Simulation summary

antiferrodistortive strontium titanate, Mg substitutional on Ti, spin magnetic moments of 0 and 1 μB in charge states 0 and -1, respectively, metastable in charge state -1
functional: DFT-HSE06
remark: one charge is never the lowest (negative U); one vibration describes it poorly; depends on the cell's size; may include a distortion of the host itself; such values missed their lab check
effective mode energy in charge state 0, one-dimensional 0/-1 configuration coordinate: 56 meV
effective mode energy in charge state -1, one-dimensional 0/-1 configuration coordinate: 25 meV